Simulation summary

Within PBE0-D3(BJ)//ωB97X-D3(BJ), the gas-phase dissociation AlCl(OEt) → Al(OEt) + Cl (remark: not checked against measurements) is found to have a dissociation energy at 0 K of 3.08 eV.